Task: estimate the r2SCAN on HSE06 geometries result for the B_N defect in h-BN in P6₃/mmc (at the measured lattice, charge -1, spin 1/2, about C3v symmetry, nucleus: B with 3 N at 1.45 Å, 2.87 Å from the atom with the most spin) (remark: in a test radical the isotropic part was over 25% off the all-electron value).
Answer: isotropic component of the boron-11 hyperfine interaction -1.41 MHz and b(¹¹B) (A∥ = a + 2b) 0.76 MHz